Computed values

We ran optB88-vdW on Zn₂PbSiN₄ (Pm) (remark: doubtful: it includes the strain energy of another functional's geometry) and found that its heat of formation is -0.23 eV atom⁻¹.

When TlSbF6 (C2/m) is calculated with HISS, the calculated band gap is 5.96 eV.